α-quartz silicon dioxide, Ge–Na defect pair (Ge(Si)–Naᵢ), net spin 0 μB at charge +1 and 1 μB at charge 0, in a metastable form at charge +1; HSE06 (remark: one charge is never the lowest (negative U); one vibration describes it poorly; such values missed their lab check); Huang Rhys factor (charge +1, from the geometry of charge 0): 120; effective phonon energy (charge +1, along the +1/0 configuration coordinate): 21 meV; effective phonon energy (charge 0, along the +1/0 configuration coordinate): 27 meV; emission width at 0 K (hole capture at charge 0): 0.65 eV
AlN (aluminum nitride), C at the Al position (C(Al)), net spin 1 μB at charge +2 and 0 μB at charge +1; HISS (remark: one vibration describes it poorly; from an extrapolated curve; such values missed their lab check); Huang Rhys factor (charge +2, from the geometry of charge +1): 53